Simulation summary

## hafnium zirconium niobium sulfide Hf2ZrNbS8 (space group Pm), isolated sheet, 1 layer
vdW-DF3-opt2 results
average DOS within approximately ±0.2 eV of the Fermi level: 0.356 states/eV per atom

## ytterbium gold silicide YbAu2Si2 (space group I4/mmm), (100) face, 10.6 Å film
HSE06 results
remark: doubtful: it includes the strain energy of another functional's geometry
surface energy σ: 1.06 J/m^2

## barium platinum gallium germanide Ba2Pt6GaGe (space group R-3m), Rb_{Ba}, 1 in 6
r2SCAN results
substitutional energy: 1.99 eV

## cuprous oxide (space group Pn-3m), Ru_{Cu}, 1 in 16
PBEsol+U results
total spin moment per cell: 2.97 Bohr magnetons
maximum local spin moment: 1.808 Bohr magnetons